Calculated properties

Si–N bond scission by aqueous HF/HCl in the SiN_x model cluster Si(NHSiH3)2F-NHSiH3, associative reaction path, 1 M etchant as a preformed complex, 3 added explicit waters | r²SCAN-D4/SMD//B3LYP-D4 (remark: this method missed its lab check; ωB97M-V's Si-N barriers are far below those from measured etch rates) | Gibbs energy of activation at 25 °C taken as the largest increase from the reactants or any preceding minimum 45.0 kJ mol⁻¹ | log10 k (Eyring, per bond, k in s⁻¹, 25 °C, 1 M preassociated etchant) 4.9